Simulation summary

Crystal  Space group  Theory  Remark  Result
Ir4SiGe  Pmn21, no. 31  SevenNet-0 (machine-learned potential)  doubtful: it relaxed to a cell whose proportions differ from the given one's by over 8%  Voigt–Reuss–Hill shear modulus 28.63 GPa; E_VRH 81.93 GPa; Poisson's ratio (Voigt–Reuss–Hill average) 0.431; aggregate compressional wave velocity VP 3.779 km s⁻¹; shear sound speed (polycrystalline) 1.318 km s⁻¹; elastic Debye temperature θD 182.5 K
InAl2As3  Imm2, no. 44  DFT-PBEsol  -  Voigt–Reuss–Hill shear modulus 34.79 GPa; E_VRH 88.90 GPa; Poisson's ratio (Voigt–Reuss–Hill average) 0.278; Vickers hardness (empirical model) 5.254 GPa; aggregate compressional wave velocity VP 5.042 km s⁻¹
CsScMnBr6  P312, no. 149  PET-OMat-S (machine-learned potential)  -  Voigt–Reuss–Hill shear modulus 5.38 GPa; E_VRH 14.14 GPa; elastic constant C11 26.28 GPa; elastic constant C12 10.83 GPa; elastic constant C13 8.16 GPa; elastic constant C33 13.74 GPa
KSrSb  P63/mmc, no. 194  MACE-MPA-0 (machine-learned potential)  -  Voigt–Reuss–Hill shear modulus 14.36 GPa; E_VRH 35.74 GPa; elastic constant C11 39.32 GPa; elastic constant C12 17.40 GPa; elastic constant C13 13.99 GPa; elastic constant C33 40.05 GPa